Computed values

Formula, Symmetry, System, Method, Result
In8Co, P-62m, -, PBEsol+DMFT, long-time d-shell moment in the paramagnet (maximum over sites) 0.196 μ_B; largest unscreened (instantaneous) d-shell local moment 1.381 μ_B; ratio of the quasiparticle effective mass to the band mass 1.183
ZrNi2Ge2, P4/nmm, "(100) facet, thickness t = 7.6 Å", TM, calculated energy band gap 0.00 eV